Calculated properties

r²SCAN run on AlGaO4Zn (space group Imma), V_Zn^{0} defect, Zn-rich limit finished: E_f = 7.39 eV